[LAK ΔSCF on r²SCAN geometries] low-density a-InGaZnO4 (ρ = 4.75 g/cm³), Zn atom (with a share of the trapped electrons; neighbours O at 1.87 and 1.95 Å; nearest metal Ga at 2.51 Å; 1.34 Å from the defect) at an O vacancy (charge 0; the missing O was bonded to 2 Ga and 1 Zn; nearest metals Zn at 1.3 Å, Ga at 1.6 Å, Ga at 1.7 Å, Ga at 3.5 Å and In at 3.8 Å) (remark: not checked against measurements; a learned potential made the glass): core-level Zn 2p binding-energy shift (relative to its element's mean in the defect-free film) = 0.48 eV
[LC-ωPBE-D3(BJ)/SMD//B3LYP-D4] SiGe cluster model Ge(SiH3)3-H undergoing Ge-H oxidation by H2O2 in water, +3 explicit H2O, 1 M etchant, 1-step oxidation (remark: this method missed its lab check): Gibbs energy of the reactant complex relative to the separated reactants (25 °C) = 29.0 kJ/mol, Gibbs energy of the transition state relative to the separated reactants (Ge-O forms, H-O forms, Ge-H breaks, O-O breaks and 4 H transfers, 25 °C) = 183.8 kJ/mol, Gibbs energy of the product complex relative to the separated reactants (25 °C) = -328.7 kJ/mol
[PBE0-D3(BJ) on r²SCAN+rVV10 geometries] Si2N2O (amorphous), one Ar atom, deepest energy well in a single cell, centered 2.65 Å from the closest atom of the undisturbed matrix, with a closest contact of 2.79 Å between Ar and N (remark: not checked against measurements; a learned potential made the glass; bonds of the glass change; counted from a lower form of the glass): solution energy (from the free gas, negative if bound) = 0.28 eV
[r²SCAN-D4//ωB97X-D3(BJ)] the gas-phase dissociative electron attachment e⁻ + GeCl2(PH3) → GeCl2⁻ + PH3 (remark: not checked against measurements): thermochemical threshold energy at 0 K = -1.07 eV
[r²SCAN-D4//ωB97X-D3(BJ)] vapor-phase BH2(CF3) splitting into neutral BH2 and CF3 fragments (remark: not checked against measurements): bond dissociation energy at 0 K = 4.08 eV
[optB88-vdW//rev-vdW-DF2] *CH2CH2OH → *CH2CHOH + *H over Mo(110) (remark: not checked against measurements): reaction energy (each species adsorbed separately) = -0.41 eV
[transition-state theory on r²SCAN+rVV10] monoclinic ZrO2(-111), hydroxylated (4.5 bridging OH per nm²), reaction O-H* + Hf(OtBu)4 → O-Hf(OtBu)3* + tBuOH (Hf(OtBu)4 = tetrakis(tert-butoxo)hafnium), 1.33 nm² slab cell, gas phase at 10 Pa (remark: this method missed its lab check on sticking probabilities; includes a rearrangement of the surface): Arrhenius activation energy of the reaction from the adsorbed state (250 °C) = 0.42 eV, log10 of the prefactor of the reaction from the adsorbed state in s⁻¹ (250 °C) = 13.5, log10 of the rate constant of the reaction from the adsorbed state in s⁻¹ (250 °C) = 9.5
[r²SCAN molecular dynamics] uncovered (-111) face of HfO2 in the monoclinic phase, one impact of a neutral 25 eV Ar atom, incident along the normal, aimed at a point 0.1 Å from the highest Hf atom, on a line that passes 1.69 Å from O at the top and 0.10 Å from Hf 0.9 Å below the top, slab at 0 K, at the moment of the greatest force on the projectile (remark: one trajectory, not a mean): force on the projectile = 73.2 eV/Å, distance from the projectile to the nearest Hf atom = 1.57 Å, depth of the projectile (below the host's highest atom, negative above it) = -0.60 Å, kinetic energy of the projectile = 0.38 eV